Computed values

| Compound | Case | Theory | Remark | Barrier for a neighbouring Zr atom to hop in [eV] |
|---|---|---|---|---|
| Zr vacancy in amorphous ZrB$_{2}$ | mean across local environments, one per site | PBEsol on r2SCAN geometries | not checked against measurements; a learned potential made the glass; sites were chosen for an easy hop of the host's atom | 1.40 |
| Zr vacancy in amorphous Zr$_{61}$Ni$_{39}$ | mean across local environments, one per site | RPBE on r2SCAN geometries | not checked against measurements; a learned potential made the glass; only 2 sites gave a value; sites were chosen for an easy hop of the host's atom | 0.41 |